[r2SCAN+rVV10+SOC] ZrAuF6 (P-1): formation enthalpy = -2.77 eV atom⁻¹
[SOGGA11] Ga2AlNAs2 (I-4m2): formation enthalpy = -0.15 eV atom⁻¹
[mBEEF] HfPt6Si4 (P-6m2): formation enthalpy = -0.80 eV atom⁻¹
[GGA-PBEsol] Sn2Si2Ge3C (Cmm2): formation enthalpy = 0.32 eV atom⁻¹
[LDA] HfZr3C (Pm-3m): formation enthalpy = -0.28 eV atom⁻¹
[GGA-PBEsol] La2FeNiO6 (R-3): formation enthalpy = -2.38 eV atom⁻¹
[GGA-PBEsol] barium cyanamide (BaCN2) (R-3m): formation enthalpy = -0.85 eV atom⁻¹; vs observed: BaCN2 (phase not stated): formation enthalpy = -63.6 kcal/mol, or -0.689 eV/atom (298 K)
[SG4] Ti3W2Zn (Cmmm) (remark: doubtful: it includes the strain energy of another functional's geometry): formation enthalpy = -0.04 eV atom⁻¹
[GGA-PBEsol] Hf2SiGeO8 (I-4m2): formation enthalpy = -3.01 eV atom⁻¹
[LDA] Mo6GaGe (Pm-3): formation enthalpy = -0.22 eV atom⁻¹
[HSE] HfAu4Zn (Cmmm): formation enthalpy = -0.42 eV atom⁻¹
[MS-PBEl] MnAuGa (P63/mmc) (remark: doubtful: it includes the strain energy of another functional's geometry): formation enthalpy = -0.29 eV atom⁻¹
[MACE-MPA-0 (machine-learned potential)] CoNi3Pd2 (P3m1): formation enthalpy = 0.06 eV atom⁻¹
[r²SCAN] Mg5HgO6 (C2/m): formation enthalpy = -2.43 eV atom⁻¹
[SevenNet-l3i5 (machine-learned potential)] Rb2NaP (P63/mmc): formation enthalpy = -0.24 eV atom⁻¹
[r²SCAN] wurtzite beryllia (P63mc): formation enthalpy = -3.01 eV atom⁻¹; vs observed: formation enthalpy = -145.7 kcal/mol (bromellite)